Computed values

We ran rVV10 on Pt2VS6 (space group #148) (no spin) and found that its V/N is 19 Å3/atom.
We ran DFT-r2SCAN on ordered AlAs0.8Sb0.2 (space group #44) (+2.4% biaxial strain in the (001) plane) and found that its V/N is 25 Å3/atom.
We ran PET-MAD-S 1.6 (machine-learned potential) on CuAgF6 (space group #149) and found that its V/N is 12 Å3/atom.
We ran BEEF-vdW on Bi3SbSe2Te4 (space group #6) and found that its V/N is 35 Å3/atom.